Calculated properties

[G0W0@ωB97X-D3(BJ)//ωB97X-D3(BJ)] gaseous SbH2(SH), name: dihydrido(sulfanyl)antimony (remark: not checked against measurements): binding energy of occupied level 2, counted from the highest, with levels of like energy grouped = 9.7 eV, binding energy of occupied level 3, counted from the highest, with levels of like energy grouped = 11.9 eV, binding energy of occupied level 4, counted from the highest, with levels of like energy grouped = 12.6 eV, binding energy of occupied level 5, counted from the highest, with levels of like energy grouped = 13.9 eV, binding energy of occupied level 6, counted from the highest, with levels of like energy grouped = 18.3 eV, binding energy of occupied level 7, counted from the highest, with levels of like energy grouped = 22.6 eV
[G0W0@ωB97X-D3(BJ)//ωB97X-D3(BJ)] gaseous ZnCl2(OMe2), name: dichloro(dimethyl ether)zinc (remark: not checked against measurements): binding energy of occupied level 2, counted from the highest, with levels of like energy grouped = 11.2 eV, binding energy of occupied level 3, counted from the highest, with levels of like energy grouped = 11.4 eV, binding energy of occupied level 4, counted from the highest, with levels of like energy grouped = 12.0 eV, binding energy of occupied level 5, counted from the highest, with levels of like energy grouped = 12.1 eV, binding energy of occupied level 6, counted from the highest, with levels of like energy grouped = 12.5 eV, binding energy of occupied level 7, counted from the highest, with levels of like energy grouped = 14.3 eV
[G0W0@ωB97X-D3(BJ)//ωB97X-D3(BJ)] gaseous GaPhCl2, name: dichloro(phenyl)gallium (remark: not checked against measurements): binding energy of occupied level 2, counted from the highest, with levels of like energy grouped = 10.9 eV, binding energy of occupied level 3, counted from the highest, with levels of like energy grouped = 11.6 eV, binding energy of occupied level 4, counted from the highest, with levels of like energy grouped = 12.2 eV, binding energy of occupied level 5, counted from the highest, with levels of like energy grouped = 12.3 eV, binding energy of occupied level 6, counted from the highest, with levels of like energy grouped = 12.7 eV, binding energy of occupied level 7, counted from the highest, with levels of like energy grouped = 13.0 eV
[G0W0@ωB97X-D3(BJ)//ωB97X-D3(BJ)] gaseous GaClBr2, name: dibromochlorogallium (remark: not checked against measurements): binding energy of occupied level 2, counted from the highest, with levels of like energy grouped = 11.5 eV, binding energy of occupied level 3, counted from the highest, with levels of like energy grouped = 11.7 eV, binding energy of occupied level 4, counted from the highest, with levels of like energy grouped = 11.9 eV, binding energy of occupied level 5, counted from the highest, with levels of like energy grouped = 12.7 eV, binding energy of occupied level 6, counted from the highest, with levels of like energy grouped = 13.2 eV, binding energy of occupied level 7, counted from the highest, with levels of like energy grouped = 13.4 eV
[G0W0@ωB97X-D3(BJ)//ωB97X-D3(BJ)] gaseous GaCl3(CO), name: carbonyltrichlorogallium (remark: not checked against measurements): binding energy of occupied level 2, counted from the highest, with levels of like energy grouped = 12.1 eV, binding energy of occupied level 3, counted from the highest, with levels of like energy grouped = 12.3 eV, binding energy of occupied level 4, counted from the highest, with levels of like energy grouped = 13.5 eV, binding energy of occupied level 5, counted from the highest, with levels of like energy grouped = 15.1 eV, binding energy of occupied level 6, counted from the highest, with levels of like energy grouped = 17.6 eV, binding energy of occupied level 7, counted from the highest, with levels of like energy grouped = 18.6 eV